{"compound": "O diffusion along the metastable form of the coincidence interface of Mo(110) with two sheets of graphene", "system": "matched at 16:22 surface cells, rotated by 6.2°, graphene strained by -0.1% and -2.6%", "method": "RPBE+D4", "remark": "the same calculation in r2SCAN missed its lab check; an idealized interface; some host atoms leave their sites in the lowest form; its electronic state is unsure; its dispersion energy is unsure; the clean interface may be only metastable", "energy of the interstitial O above the most stable state of O there [eV]": 0.00}